Formula & Case & Functional & Remark & Result \\
\hline
amorphous GaZnO_x (Ga/Zn = 1/1) & Zn atom (bonded to 4 O; to 5 O without the defect; 2.39 Å from the defect) at an O vacancy holding one H (charge -1; as H on metal; the missing O was bonded to 2 Ga and 2 Zn; nearest metals Ga at 1.1 Å, Ga at 1.7 Å, Zn at 2.3 Å, Zn at 2.4 Å and Zn at 3.5 Å) & r2SCAN & such values missed their lab check; a learned potential made the glass; metals trap two of the electrons & ⁶⁷Zn quadrupolar coupling constant C_Q 14.2 MHz; electric-field-gradient (EFG) asymmetry η 0.68 \\
amorphous oxide with a metal composition of In:Ga:Zn = 1:1:4 & Zn atom (bonded to 4 O; to 5 O without the defect; 2.48 Å from the defect) at an O vacancy (charge +2; the missing O was bonded to 1 Ga and 3 Zn; nearest metals Ga at 1.8 Å, Zn at 2.0 Å, Zn at 2.3 Å, Zn at 2.5 Å and Ga at 2.9 Å) & LAK on r²SCAN geometries & such values missed their lab check; a learned potential made the glass; the sign means little, as η is near 1 & ⁶⁷Zn quadrupolar coupling constant C_Q 23.1 MHz \\
melt-quenched amorphous InGaZnO$_{4}$ (quench rate 3 K/ps) & Zn atom (bonded to 4 O; 3.93 Å from the defect) at an O vacancy holding two H (charge 0; as two H on metals; the missing O was bonded to 2 In and 2 Zn; nearest metals In at 2.0 Å, Zn at 2.0 Å, Zn at 2.2 Å, In at 2.7 Å and Ga at 3.3 Å) & r2SCAN & such values missed their lab check; a learned potential made the glass & ⁶⁷Zn quadrupolar coupling constant C_Q 17.0 MHz; electric-field-gradient (EFG) asymmetry η 0.78 \\
amorphous InZnO_x (In/Zn = 1/2) & Zn atom (bonded to 4 O; 2.64 Å from the defect) at interstitial H (charge +1; as a hydroxyl; nearest metals Zn at 2.4 Å, Zn at 2.5 Å, Zn at 2.5 Å, In at 2.6 Å and Zn at 2.6 Å) & HSE06 on r²SCAN geometries & such values missed their lab check; a learned potential made the glass & ⁶⁷Zn quadrupolar coupling constant C_Q 24.7 MHz \\
amorphous In-Ga-Zn oxide (In:Ga:Zn = 3:2:1) & Zn atom (bonded to 4 O; 2.98 Å from the defect) at an O vacancy holding one H (charge +1; as H on metal; the missing O was bonded to 1 In, 2 Ga and 1 Zn; nearest metals Ga at 1.8 Å, In at 2.0 Å, Ga at 2.6 Å, Zn at 3.1 Å and Ga at 3.2 Å) & HSE06 on r²SCAN geometries & such values missed their lab check; a learned potential made the glass & ⁶⁷Zn quadrupolar coupling constant C_Q 39.4 MHz \\
amorphous oxide with a metal composition of In:Ga:Zn = 1:2:1 & Zn atom (bonded to 4 O; 3.88 Å from the defect) at an O vacancy (charge 0; the missing O was bonded to 2 Ga and 2 Zn; nearest metals Ga at 1.3 Å, Zn at 1.8 Å, Zn at 2.0 Å, Ga at 2.4 Å and Ga at 3.2 Å) & LAK on r²SCAN geometries & such values missed their lab check; a learned potential made the glass; includes a lasting rearrangement of the glass & ⁶⁷Zn quadrupolar coupling constant C_Q 39.1 MHz \\
amorphous oxide with a metal composition of In:Ga:Zn = 1:3:6 & Zn atom (bonded to 4 O; 2.88 Å from the defect) at interstitial H (charge -1; as H on metal; nearest metals Zn at 1.7 Å, Ga at 1.9 Å, Zn at 2.1 Å, Ga at 2.4 Å and Zn at 2.9 Å) & r2SCAN & such values missed their lab check; a learned potential made the glass; usually not the lowest form at this charge & ⁶⁷Zn quadrupolar coupling constant C_Q -16.2 MHz; electric-field-gradient (EFG) asymmetry η 0.62 \\
amorphous Ga-Zn oxide (Ga:Zn = 2:1) & Zn atom (bonded to 5 O; 3.81 Å from the defect) at interstitial H (charge +1; as a hydroxyl; nearest metals Ga at 2.4 Å, Zn at 2.5 Å, Ga at 2.5 Å, Ga at 2.6 Å and Zn at 3.3 Å) & LAK on r²SCAN geometries & such values missed their lab check; a learned potential made the glass & ⁶⁷Zn quadrupolar coupling constant C_Q -23.5 MHz \\
amorphous GaZnO_x (Ga/Zn = 1/5) & Zn atom (neighbours O at 1.96, 1.98 and 1.99 Å; H at 1.67 Å; nearest metal Zn at 2.96 Å; 1.67 Å from the defect) at interstitial H (charge -1; as H on metal; nearest metals Zn at 1.7 Å, Zn at 1.8 Å, Zn at 2.9 Å, Zn at 3.0 Å and Ga at 3.1 Å) & LAK on r²SCAN geometries & such values missed their lab check; a learned potential made the glass; usually not the lowest form at this charge & ⁶⁷Zn quadrupolar coupling constant C_Q 14.9 MHz; electric-field-gradient (EFG) asymmetry η 0.15 \\
amorphous InZnO_x (In/Zn = 1/3) & Zn atom (bonded to 4 O; 3.53 Å from the defect) at an O vacancy (charge +2; the missing O was bonded to 1 In and 3 Zn; nearest metals Zn at 2.1 Å, Zn at 2.1 Å, In at 2.5 Å, Zn at 2.8 Å and In at 3.3 Å) & r2SCAN & such values missed their lab check; a learned potential made the glass & ⁶⁷Zn quadrupolar coupling constant C_Q -15.1 MHz; electric-field-gradient (EFG) asymmetry η 0.49 \\
amorphous InZnO_x (In/Zn = 1/1) & Zn atom (bonded to 4 O; 2.74 Å from the defect) at an O vacancy (charge +2; the missing O was bonded to 2 In and 2 Zn; nearest metals Zn at 2.4 Å, In at 2.5 Å, Zn at 2.7 Å, In at 2.8 Å and Zn at 2.9 Å) & HSE06 on r²SCAN geometries & such values missed their lab check; a learned potential made the glass & ⁶⁷Zn quadrupolar coupling constant C_Q 29.0 MHz \\
amorphous GaZnO_x (Ga/Zn = 1/2) & Zn atom (bonded to 4 O; 2.60 Å from the defect) at interstitial H (charge -1; as a hydroxyl; nearest metals Ga at 2.3 Å, Zn at 2.4 Å, Zn at 2.6 Å, Zn at 2.7 Å and Zn at 3.0 Å) & HSE06 on r²SCAN geometries & such values missed their lab check; a learned potential made the glass; metals trap two of the electrons, and in HSE06 such forms are almost never as stable as charge +1; includes a lasting rearrangement of the glass & ⁶⁷Zn quadrupolar coupling constant C_Q -28.2 MHz \\
amorphous Ga-Zn oxide (Ga:Zn = 5:1) & Zn atom (with a share of the trapped electrons; neighbours O at 2.00, 2.04 and 2.13 Å; nearest metal Ga at 2.60 Å; 1.6 Å from the defect) at an O vacancy (charge 0; the missing O was bonded to 1 Ga and 2 Zn; nearest metals Ga at 1.5 Å, Zn at 1.6 Å, Zn at 2.5 Å, Ga at 3.2 Å and Ga at 3.5 Å) & HSE06 on r²SCAN geometries & such values missed their lab check; a learned potential made the glass & ⁶⁷Zn quadrupolar coupling constant C_Q -13.7 MHz; electric-field-gradient (EFG) asymmetry η 0.78 \\
amorphous InZnO_x (In/Zn = 1/5) & Zn atom (bonded to 4 O at 1.91 to 2.10 Å), pristine, quenched model 6 & r²SCAN with semicore states & such values missed their lab check; a learned potential made the glass & ⁶⁷Zn quadrupolar coupling constant C_Q 24.2 MHz \\
amorphous In-Ga-Zn oxide (In:Ga:Zn = 3:1:2) & Zn atom (bonded to 5 O; 2.60 Å from the defect) at interstitial H (charge -1; as a hydroxyl; nearest metals In at 2.5 Å, In at 2.6 Å, Zn at 2.6 Å, Zn at 2.7 Å and Zn at 2.7 Å) & HSE06 on r²SCAN geometries & such values missed their lab check; a learned potential made the glass; metals trap two of the electrons, and in HSE06 such forms are almost never as stable as charge +1; includes a lasting rearrangement of the glass & ⁶⁷Zn quadrupolar coupling constant C_Q -12.8 MHz \\
amorphous oxide with a metal composition of In:Ga:Zn = 2:1:3 & Zn atom (bonded to 4 O; 3.98 Å from the defect) (the lower in coupling of 2 such) at an O vacancy (charge +2; the missing O was bonded to 3 In and 1 Zn; nearest metals In at 2.2 Å, Zn at 2.4 Å, In at 2.4 Å, In at 2.5 Å and Zn at 2.8 Å) & LAK on r²SCAN geometries & such values missed their lab check; a learned potential made the glass & ⁶⁷Zn quadrupolar coupling constant C_Q 22.0 MHz \\
amorphous oxide with a metal composition of In:Ga:Zn = 1:1:2 & Zn atom (neighbours O at 1.87, 1.96 and 1.98 Å; nearest metal In at 3.19 Å; 2.28 Å from the defect) at an O vacancy (charge +2; the missing O was bonded to 2 In and 2 Zn; nearest metals Zn at 2.3 Å, In at 2.3 Å, In at 2.4 Å, Zn at 2.9 Å and Zn at 3.2 Å) & LAK on r²SCAN geometries & such values missed their lab check; a learned potential made the glass; includes a lasting rearrangement of the glass & ⁶⁷Zn quadrupolar coupling constant C_Q 50.1 MHz; electric-field-gradient (EFG) asymmetry η 0.56 \\
amorphous oxide with a metal composition of In:Ga:Zn = 2:3:1 & Zn atom (bonded to 5 O; 2.96 Å from the defect) at interstitial H (charge +1; as a hydroxyl; nearest metals Ga at 2.3 Å, Ga at 2.5 Å, Ga at 2.5 Å, Ga at 2.9 Å and Zn at 3.0 Å) & HSE06 on r²SCAN geometries & such values missed their lab check; a learned potential made the glass; includes a lasting rearrangement of the glass & ⁶⁷Zn quadrupolar coupling constant C_Q -23.4 MHz \\
amorphous oxide with a metal composition of In:Ga:Zn = 1:4:1 & Zn atom (neighbours O at 1.92, 1.99 and 2.00 Å; H at 1.78 Å; nearest metal In at 2.90 Å; 1.78 Å from the defect) at interstitial H (charge -1; as H on metal; nearest metals Zn at 1.8 Å, In at 1.9 Å, Ga at 2.9 Å, Zn at 2.9 Å and In at 3.1 Å) & r2SCAN & such values missed their lab check; a learned potential made the glass; usually not the lowest form at this charge & ⁶⁷Zn quadrupolar coupling constant C_Q 30.3 MHz; electric-field-gradient (EFG) asymmetry η 0.28 \\